DFT results

crystal  space group  system  method  remark  surface energy [J/m2]
(0001)-oriented intermetallic Sr$_{4}$Pt$_{2}$Au surface  R$\bar{3}$m  8.5-Å-thick slab  GGA-PBEsol  -  0.45
(100)-oriented intermetallic CaPd$_{2}$Zn$_{2}$ surface  I4/mmm  8.2-Å-thick slab  BEEF-vdW  doubtful: it includes the strain energy of another functional's geometry  0.92
(100)-oriented intermetallic Cu$_{7}$Al$_{3}$ surface  C2/m  19.2-Å-thick slab  GGA-PBEsol  -  1.78
gold cobalt sulfide AuCoS$_{2}$  P2/c  (010) facet, 6.6-Å-thick slab  r²SCAN  -  0.71
(11$\bar{2}$0)-oriented Ba$_{2}$AuO$_{2}$I surface  R$\bar{3}$m  4.3-Å-thick slab  rev-vdW-DF2  doubtful: it includes the strain energy of another functional's geometry  0.48
Zr4CN  I41md  (110) surface, 10.8 Å film  optB88-vdW  doubtful: it includes the strain energy of another functional's geometry  2.42
(110)-oriented thallium hexafluorogermanate surface  Fm$\bar{3}$m  12.0-Å-thick slab  HSE  doubtful: it includes the strain energy of another functional's geometry  0.08
(110)-oriented intermetallic MgRh$_{2}$In surface  Fm$\bar{3}$m  8.9-Å-thick slab  vdW-DF3-opt1  doubtful: it includes the strain energy of another functional's geometry  1.78
(11$\bar{2}$0)-oriented ordered Mg$_{0.25}$Zn$_{0.75}$Se$_{0.75}$Te$_{0.25}$ surface  R3m  10.3-Å-thick slab  PET-MAD-S 1.6 (machine-learned potential)  -  0.40
CaZnAl  Imm2  (100) surface, 6.8 Å film  r²SCAN  -  1.08
(001)-oriented intermetallic Au$_{3}$Ag$_{2}$Zn$_{2}$ surface  C2/m  18.9-Å-thick slab  r²SCAN  -  1.19
ZnInGeAs3  Cm  (010) surface, 8.2 Å film  SOGGA  doubtful: it includes the strain energy of another functional's geometry  0.60
Co2Cu5  R-3m  (11-20) surface, 3.7 Å film  r²SCAN  -  2.03
cadmium mercury oxide Cd$_{2}$HgO$_{3}$  R$\bar{3}$m  (11$\bar{2}$0) facet, 6.8-Å-thick slab  GGA-PBEsol  -  0.65
LaBS3  P21/m  (100) surface, 20.1 Å film  LAK  doubtful: it includes the strain energy of another functional's geometry  0.29
magnesium palladium arsenide Mg$_{2}$Pd$_{3}$As$_{2}$  C2/m  (100) facet, 9.5-Å-thick slab  MACE-MPA-0 (machine-learned potential)  -  0.64